{"formula": "triclinic B2Ge2O5", "sg": "P1, #1", "case": "600 K", "xc": "r2SCAN", "lattice thermal conductivity within one 100 nm grain (a) [W/(m K)]": 1.2, "lattice thermal conductivity within one 100 nm grain (b) [W/(m K)]": 1.1, "lattice thermal conductivity within one 100 nm grain (c) [W/(m K)]": 2.0}
{"formula": "monoclinic SSe2Zr", "sg": "P2_1/m, #11", "case": "600 K", "xc": "r2SCAN+rVV10", "frequency below which heat is carried (50%) [cm-1]": 64, "frequency below which heat is carried (90%) [cm-1]": 172}
{"formula": "CaFe2O4-type strontium yttrate", "case": "electrons", "xc": "HSE06 with spin–orbit coupling", "highest power factor over relaxation time (300 K) [×10¹⁰ W/(m K² s)]": 4.0, "highest power factor over relaxation time (600 K) [×10¹⁰ W/(m K² s)]": 11, "highest power factor over relaxation time (900 K) [×10¹⁰ W/(m K² s)]": 19}
{"formula": "orthorhombic ordered Mg0.75Cd0.25O", "sg": "Pmn2_1, #31", "case": "electrons", "xc": "HSE06 with spin–orbit coupling", "Seebeck coefficient at 900 K (doping 1e+18 per cm³) [μV/K]": -502, "Seebeck coefficient at 900 K (doping 1e+19 per cm³) [μV/K]": -306, "Seebeck coefficient at 900 K (doping 1e+20 per cm³) [μV/K]": -131}
{"formula": "cubic B6Co21Sc2", "sg": "Fm-3m, #225", "xc": "r2SCAN", "highest mode slope [cm-1/GPa]": 4.7, "highest mode Gruneisen parameter": 1.74, "bulk modulus [GPa]": 207}
{"formula": "rhombohedral Ni5O15Sr6", "sg": "R32, #155", "xc": "r2SCAN+U", "volume [Å³ per atom]": 12.4}
{"formula": "fingerite (Cu11O26V6)", "case": "300 K", "xc": "r2SCAN", "cubic forces at classical thermal displacements percent of harmonic": 17, "four phonon percent of heat carrying phonons scattering": 13, "tunnelling percent of conductivity": 31}
{"formula": "monoclinic As2BaP", "sg": "C2/m, #12", "case": "600 K", "xc": "r2SCAN+rVV10", "frequency below which heat is carried (50%) [cm-1]": 40, "frequency below which heat is carried (90%) [cm-1]": 92}
{"formula": "monoclinic CdCuGaS3", "sg": "Cm, #8", "case": "electrons", "xc": "r2SCAN with spin–orbit coupling", "remark": "The undoped crystal's own electrons and holes change the coefficient by 10 μV/K or more up to 10¹⁸ per cm³ at 900 K, and the second set's often at heavier doping and lower temperature too. Those values hang on the gap, and on giving electrons and holes the same relaxation time. r2SCAN usually makes a gap too narrow. HSE06 gives these bands a gap of 1.42 eV", "highest power factor over relaxation time (with a coefficient of at least 100 microvolt per K, 900 K) [×10¹⁰ W/(m K² s)]": 7.5}
{"formula": "monoclinic ordered PbZr0.5Ti0.5O3", "sg": "Cm, #8", "xc": "r2SCAN", "remark": "signs depend on the cell's orientation", "second-harmonic coefficient (d13) [pm/V]": -9.69, "second-harmonic coefficient (d11) [pm/V]": -8.54, "second-harmonic coefficient (d12) [pm/V]": 3.31, "second-harmonic coefficient (d32) [pm/V]": 2.02, "second-harmonic coefficient (d33) [pm/V]": 1.21, "second-harmonic coefficient (d31) [pm/V]": -0.27}
{"formula": "monoclinic As3InO9", "sg": "Cc, #9", "case": "holes", "xc": "r2SCAN with spin–orbit coupling", "Seebeck coefficient at 600 K (doping 1e+18 per cm³) [μV/K]": 743, "Seebeck coefficient at 600 K (doping 1e+19 per cm³) [μV/K]": 545, "Seebeck coefficient at 600 K (doping 1e+20 per cm³) [μV/K]": 347, "Seebeck coefficient at 600 K (doping 1e+21 per cm³) [μV/K]": 154}
{"formula": "SbSe", "sg": "Imm2", "case": "electrons", "xc": "r2SCAN with spin–orbit coupling", "remark": "The undoped crystal's own electrons and holes change the coefficient by 10 μV/K or more up to 10¹⁹ per cm³ at 300 K, up to 10²⁰ at 600 K and up to 10²⁰ at 900 K, and the second set's often at heavier doping and lower temperature too. Those values, of which some even have their sign reversed, hang on the overlap, and on giving electrons and holes the same relaxation time. r2SCAN can close a real gap. HSE06 gives these bands a gap of 0.02 eV", "Seebeck coefficient at 600 K (doping 1e+18 per cm³) [μV/K]": 1, "Seebeck coefficient at 600 K (doping 1e+19 per cm³) [μV/K]": -18, "Seebeck coefficient at 600 K (doping 1e+20 per cm³) [μV/K]": -134, "Seebeck coefficient at 600 K (doping 1e+21 per cm³) [μV/K]": -61}
{"formula": "tetragonal Al2Se4Te", "sg": "I4/m, #87", "xc": "r2SCAN+rVV10", "mean on site force constant (Al) [N/m]": 165, "mean on site force constant (Te) [N/m]": 79, "mean on site force constant (Se) [N/m]": 127}
{"formula": "rock salt lithium bromide", "xc": "r2SCAN", "calculated band gap [eV]": 5.87, "lab value": "band gap 7.6 eV (NaCl structure)"}
{"formula": "triclinic Cu6La4MgS10", "sg": "P-1, #2", "xc": "r2SCAN", "strongest infrared line [cm-1]": 199, "strongest infrared line's intensity [km/mol]": 1333, "total infrared intensity [km/mol]": 8263, "highest polar longitudinal frequency [cm-1]": 341}
{"formula": "CuPS3", "sg": "P42/mnm", "xc": "HSE06", "electronic permittivity": 5.56, "refractive index": 2.36, "birefringence": 0.335, "reflectance below the gap": 0.164, "electronic polarisability [Å³ per formula unit]": 15.2}